Simulation summary

interstitial fluorine (F) at the coincident interface between Ru(0001) and B20 CoSi(001) (areal solute density 1/0.96 nm⁻², commensurate 5:15 surface cells, θ = 11.6°, ε(Ru) = 2.5%, -1.4%) was studied in DFT (r2SCAN) (remark: not checked against measurements; an idealized interface, with no sites tried inside the Ru; r2SCAN probably overstates its magnetism; may not be fully relaxed; the host has moments that may be an artifact; the interface was relaxed in a higher electronic state), where its minimum segregation energy over all sites, referenced to an interstitial site in bulk CoSi (negative = attractive) equals -2.83 eV.